According to r²SCAN+rVV10, tetragonal (P42/nmc) ZrO2 with In on 6.25% of the cation sites and compensating vacancies on 1.56% of the O sites (clamped to the polar phase's (111) plane at +2% biaxial strain, in its own lowest orientation, one quasi-random Zr30In2O63 cell) (remark: this method missed its lab check; the tetragonal cell is distorted, and is tetragonal only on average) has a mean static relative permittivity at constant strain of 35.6, an out-of-plane static dielectric constant (constant strain, fourfold axis ~55° from the surface normal) of 27.2, a lowest principal clamped static permittivity ε^S of 19.5, an intermediate principal value of the clamped static dielectric tensor of 33.0 and a highest principal static relative permittivity at constant strain of 54.5.
According to r²SCAN+rVV10 with PBEsol's Born charges and ε∞, Ruddlesden-Popper Sr4Ti3O10 with 2 La for Sr and 2 Al for Ti in 2 formula units (lowest arrangement found, stress-free, space group C2, the ideal Ruddlesden-Popper cell's axes a ≤ b, single domain at 0 K and fixed strain) (remark: this method missed its lab check; functionals disagree on whether it's polar) has an orientationally averaged static dielectric constant of 41.4, a static κ along the a axis of 50.2, a b-axis static dielectric constant of 50.2 and a static dielectric tensor component εcc of 23.8.
According to PBEsol, charge-compensated La-doped tetragonal ZrO2 (P42/nmc) with La on 6.25% of cation sites and vacancies on 1.56% of O sites (εxx = εyy = -1% referred to the polar phase's (001) plane, this phase's own lowest-energy orientation, one SQS realization, Zr30La2O63) (remark: the same calculation in r2SCAN+rVV10 missed its lab check) has a mean static relative permittivity at constant strain of 48.7, an ε⊥ at constant strain (4-fold axis in-plane) of 64.8, a lowest principal clamped static permittivity ε^S of 22.0, an intermediate principal value of the clamped static dielectric tensor of 56.4 and a highest principal static relative permittivity at constant strain of 67.6.
According to LDA, perovskite SrTiO3:Ba (3 Ba_Sr per 4 f.u.) (lowest arrangement found, (001) film at -3% biaxial strain, space group P4mm, pseudocubic axes a ≤ b, single domain at 0 K and fixed strain) (remark: the same calculation in r2SCAN+rVV10 missed its lab check; for one orientation of the dopants; the cell is polar, so this may be a frozen ferroelectric's response; omits the quantum motion that keeps real SrTiO3 non-polar) has an orientationally averaged static dielectric constant of 50.1, a static dielectric constant perpendicular to the film of 24.7, a static κ along the a axis of 62.8, a b-axis static dielectric constant of 62.8 and a static dielectric tensor component εcc of 24.7.
According to r2SCAN, P21/c monoclinic ZrO2 with 3.12% Y and 3.12% Sc cation-site substitution and 1.56% compensating O-site vacancies (zero stress, one Zr30YScO63 special quasirandom structure (SQS)) has a mean static relative permittivity at constant strain of 19.8, a lowest principal clamped static permittivity ε^S of 16.6, an intermediate principal value of the clamped static dielectric tensor of 20.7 and a highest principal static relative permittivity at constant strain of 22.2.
According to r²SCAN+rVV10 with PBEsol's Born charges and ε∞, anatase TiO2 with 2 N for O and 1 O vacancy in 16 formula units (lowest arrangement found, stress-free, space group Pm, the ideal anatase cell's axes a ≤ b, single domain at 0 K and fixed strain) (remark: this method missed its lab check) has an orientationally averaged static dielectric constant of 40.2, a static κ along the a axis of 43.9, a b-axis static dielectric constant of 50.8 and a static dielectric tensor component εcc of 25.8.
According to r²SCAN+rVV10 with PBEsol's Born charges and ε∞, rutile TiO2 with 1 Hf for Ti in 8 formula units ((101) film clamped to the lattice of IrO2, space group P-1, the ideal rutile cell's axes, single domain at 0 K and fixed strain) (remark: this method missed its lab check; for one orientation of the dopants; undoped rutile TiO2 comes out much too soft) has an orientationally averaged static dielectric constant of 218, a static dielectric constant perpendicular to the film of 346, a static κ along the a axis of 236, a b-axis static dielectric constant of 152 and a static dielectric tensor component εcc of 266.
At the r2SCAN level, gallium-doped Hf0.5Zr0.5O2, monoclinic P21/c polymorph, 12.5% cation-site substitution, 3.12% of O sites vacant as compensation (εxx = εyy = -2% referred to the polar phase's (111) plane, this phase's own lowest-energy orientation, one SQS realization, Hf14Zr14Ga4O62) (remark: not checked against measurements) shows a mean static relative permittivity at constant strain of 20.2, a clamped static ε⊥, with the long axis at approx. 55° and the twofold axis at approx. 55° to the film normal and the normal within its acute angle of 20.4, an average ion-clamped dielectric constant ε∞ of 4.58, a lowest principal clamped static permittivity ε^S of 15.9, an intermediate principal value of the clamped static dielectric tensor of 20.2 and a highest principal static relative permittivity at constant strain of 24.7.
According to LDA, O-deficient t-ZrO2 (P42/nmc) with 1.56% of O sites vacant and uncompensated (epitaxially constrained to the polar phase's 0% biaxially strained (111) plane, in its own most stable orientation, Zr32O63 cell) (remark: the same calculation in r2SCAN+rVV10 missed its lab check) has a mean static relative permittivity at constant strain of 41.9, an out-of-plane static dielectric constant (constant strain, fourfold axis ~55° from the surface normal) of 41.3, a lowest principal clamped static permittivity ε^S of 20.1, an intermediate principal value of the clamped static dielectric tensor of 51.3 and a highest principal static relative permittivity at constant strain of 54.2.
According to LDA, charge-compensated Sr-doped tetragonal Hf0.75Zr0.25O2 (P42/nmc) with Sr on 6.25% of cation sites and vacancies on 3.12% of O sites (zero stress, one Hf23Zr7Sr2O62 special quasirandom structure (SQS)) (remark: the same calculation in r2SCAN+rVV10 missed its lab check; the tetragonal cell is distorted, and is tetragonal only on average; linear only in small fields) has a mean static relative permittivity at constant strain of 39.7, a lowest principal clamped static permittivity ε^S of 27.3, an intermediate principal value of the clamped static dielectric tensor of 34.0 and a highest principal static relative permittivity at constant strain of 57.8.
At the r²SCAN+rVV10 level, Hf0.5Zr0.5O2:Ti (Pca2₁, Ti on 6.25% of cation sites) ((111)-oriented film at 0% biaxial strain, single Hf15Zr15Ti2O64 special quasirandom structure) (remark: not checked against measurements) shows a mean static relative permittivity at constant strain of 25.2, a static dielectric constant perpendicular to the film plane at constant strain of 24.9, an average ion-clamped dielectric constant ε∞ of 5.02, a clamped static relative permittivity along a (long axis) of 21.7, an ε22^S (static) of 27.4 and a low-frequency dielectric constant along [001], the polar axis, at constant strain of 26.5.
According to PBEsol, perovskite SrHfO3:Ba (6 Ba_Sr per 8 f.u.) (one special quasirandom structure, stress-free geometry, space group P2/m, pseudocubic a ≤ b ≤ c, mechanically clamped single domain at 0 K) (remark: the same calculation in r2SCAN+rVV10 missed its lab check; its symmetry isn't settled) has an orientationally averaged static dielectric constant of 41.6, a static κ along the a axis of 43.7, a b-axis static dielectric constant of 44.6 and a static dielectric tensor component εcc of 36.5.
At the r²SCAN+rVV10 level, polar o-Hf0.5Zr0.5O2 with 6.25% of the cations replaced by La and 1.56% of the O sites left vacant as compensation ((001)-oriented film at +1% biaxial strain, single Hf15Zr15La2O63 special quasirandom structure) (remark: not checked against measurements) shows a mean static relative permittivity at constant strain of 24.9, a static dielectric constant perpendicular to the film plane at constant strain of 26.3, an average ion-clamped dielectric constant ε∞ of 4.85, a clamped static relative permittivity along a (long axis) of 21.8, an ε22^S (static) of 26.6 and a low-frequency dielectric constant along [001], the polar axis, at constant strain of 26.3.
According to PBEsol, a rutile TiO2 supercell (8 formula units) containing 1 oxygen vacancy and 2 La substituting for Ti (single-domain (110) film at 0 K, biaxial strain of -2%, lowest-energy atomic arrangement found, space group P1, ideal rutile basis with a ≤ b, constant-strain values) (remark: the same calculation in r2SCAN+rVV10 missed its lab check; the rutile cell is probably only metastable; the rutile cell is partly reconstructed; for one orientation of the dopants; undoped rutile TiO2 comes out much too soft) has an orientationally averaged static dielectric constant of 24.7, a static dielectric constant perpendicular to the film of 13.9, a static κ along the a axis of 21.2, a b-axis static dielectric constant of 21.5 and a static dielectric tensor component εcc of 31.3.
According to LDA, tetragonal (P42/nmc) Hf0.5Zr0.5O2 with Y on 6.25% of the cation sites and compensating vacancies on 1.56% of the O sites (clamped to the polar phase's (111) plane at -2% biaxial strain, in its own lowest orientation, one quasi-random Hf15Zr15Y2O63 cell) (remark: the same calculation in r2SCAN+rVV10 missed its lab check) has a mean static relative permittivity at constant strain of 34.4, an out-of-plane static dielectric constant (constant strain, fourfold axis ~55° from the surface normal) of 40.9, a lowest principal clamped static permittivity ε^S of 21.7, an intermediate principal value of the clamped static dielectric tensor of 32.8 and a highest principal static relative permittivity at constant strain of 48.7.
At the PBEsol level, the perovskite modification of NaTaO3 (monodomain (001) epilayer at 0 K, 0% equibiaxial strain, Pnma, pseudocubic a ≤ b, fixed-strain boundary conditions) (remark: the same calculation in r2SCAN+rVV10 missed its lab check; the soft mode is very sensitive to the pseudopotentials) shows an orientationally averaged static dielectric constant of 164, a static dielectric constant perpendicular to the film of 169, a static κ along the a axis of 149, a b-axis static dielectric constant of 173 and a static dielectric tensor component εcc of 170.